TiPd2Cu [I4/mmm] / WC / N(E) within ~0.2 eV of EF: 0.482 states/eV per atom / mean Fermi speed: 4.062 10⁵ m/s
SrCoO6Cl [P312] / LDA+U (remark: without LO-TO splitting) / highest-frequency Γ mode without LO–TO splitting: 758 1/cm
MgY3C [Pm-3m], on the lattice of MgY3O / PBEsol (remark: without LO-TO splitting) / highest-frequency Γ mode without LO–TO splitting: 271 1/cm
NiLuZn [P-62m] / SevenNet-l3i5 (machine-learned potential) / shear modulus (VRH average): 16.49 GPa / Hill-averaged Young's modulus: 46.62 GPa / elastic stiffness constant C11: 103.6 GPa / elastic stiffness constant C12: 82.12 GPa / elastic stiffness constant C13: 84.96 GPa / elastic stiffness constant C33: 101.2 GPa